formula  space group  system  functional  remark  result
GeSi2Sn  No. 156  Bi_Sn center (next to 3 Ge and 1 Si), x_Bi = 12.5%  DFT (r2SCAN)  -  lattice constant a 4.088 Å; unit cell dimension c 13.46 Å; average bond length at the dopant site (4 nearest neighbors) 2.687 Å; volumetric strain based on volume per atom 0.720 %
H6KLaZn  No. 156  neutral v_K center, simulation box of 54 atoms  DFT-PBEsol  -  mean outward relaxation of the nearest neighbours around the defect -0.001 Å; max. displacement of host atoms 0.108 Å
rock-salt NY  No. 225  -  DFT-PBE  -  modulus of rigidity (Hill average) 121.1 GPa; E_Hill 289.9 GPa; second-order elastic constant C11 314.5 GPa; second-order elastic constant C12 82.07 GPa; second-order elastic constant C44 124.4 GPa; Poisson's ratio from the Hill-averaged bulk and shear moduli 0.197
S3Sb2  No. 164  atomically thin sheet, 2 monolayers  DFT (LDA)  -  ionization energy 5.75 eV
Ge2PbSi3Sn2  No. 42  -  PW91  doubtful: it includes the strain energy of another functional's geometry  formation energy referenced to the Pmm2 phases of Si2GeSn and Pb2GeSn 53.99 meV per atom
diamond cubic Si (001) surface  No. 227  20.4 Å slab, dangling bonds saturated with H  DFT-PBE  -  CBM depth below vacuum 3.87 eV
Si4TiZr (010) surface  No. 38  3.6 Å thick layer  DFT-PBEsol  -  surface formation energy 2.24 J/m^2
CsKTeCl6  F-43m  -  rSCAN  doubtful: it includes the strain energy of another functional's geometry  formation energy referenced to the Fm-3m phases of Cs2TeCl6 and K2TeCl6 4.074 meV per atom
CrMo2N6W3  No. 146  -  DFT-PBEsol  -  formation energy from the elements -0.50 eV per atom
Sc2In3AlN6  P3m1  -  WC  doubtful: it includes the strain energy of another functional's geometry  formation energy from the elements -0.75 eV per atom
GeHf4O16SiSn2  No. 47  -  DFT-PBE  -  electron band mass 0.35 m₀
rock-salt PbSe (001) surface  -  15.4 Å thick layer  SCAN  doubtful: it includes the strain energy of another functional's geometry  surface formation energy 0.24 J/m^2